Within optB88-vdW//rev-vdW-DF2, *CH<sub>3</sub>CHC(C)O → *CH<sub>2</sub>CHC(C)O + *H over Ru(10-15) (remark: the same calculation in rev-vdW-DF2 missed its lab check) is found to have an E<sub>a</sub> from the adsorbed reactant of 0.52 eV.
Within RPBE//rev-vdW-DF2, *CH<sub>2</sub>CH(CH<sub>2</sub>)O → *CH<sub>2</sub>CHCH<sub>2</sub> + *O over Mo(110) is found to have an E<sub>a</sub> from the adsorbed reactant of 0.09 eV.